Computed values

Calculations on an In-for-Sb substitution in anti-Th3P4-type Gd<sub>4</sub>Sb<sub>3</sub> (1/12 substitution) with PBEsol yield an a-axis length of 9.187 Å, an average distance from the impurity site to the 8 nearest atoms of 3.189 Å and a ΔV<sub>atom</sub>/V<sub>atom</sub> of 0.206 %.